Formula; Symmetry; Functional; Result; experiment
akimotoite (MgSiO3); R-3; DFT-r2SCAN; "linear pressure coefficient of E_g 61.2 meV/GPa; calculated bandgap volume deformation potential α_V -12.8 eV; calculated slope of the minimum direct gap vs. ln(V/V_0) -12.1 eV; bulk modulus 210 GPa"; bulk modulus 212 GPa (ilmenite, 300 K)
Co2NiIr2; P-1; DFT-r2SCAN; "Co 3d projected DOS at the Fermi level (states/eV per Co atom) 0.92; Ni 3d projected DOS at the Fermi level (states/eV per Ni atom) 0.86; Ir 5d projected DOS at the Fermi level (states/eV per Ir atom) 0.87"; -
Cu4CrS4; I-42m; DFT-r2SCAN; density of electronic states at ε_F 0.24 per eV per atom; -
GdRuO4; C2/c; r2SCAN shifted to the HSE06 gap; "n_∞ 2.51; high-frequency dielectric constant 6.28; refractive index at a wavelength of 589 nm 2.77; optical birefringence (λ → ∞) 0.331; birefringence value (Δn) at λ = 589 nm 0.512; photon energy at which the direct absorption coefficient reaches 1 μm⁻¹ 2.27 eV"; -